At the PBE+D3(BJ) level, Pt5S2Se8 (P-3m1) shows a unit-cell parameter a of 3.734 Å and a length of lattice vector c of 23.84 Å.

At the PBE+D3(BJ) level, Sb2SeTe2 (R3m) shows a unit-cell parameter a of 4.188 Å, a length of lattice vector c of 28.99 Å, a D_calc of 6.535 g cm⁻³, a mean nearest-neighbour (NN) spacing of 2.948 Å and an average spacing between adjacent layers of 9.664 Å.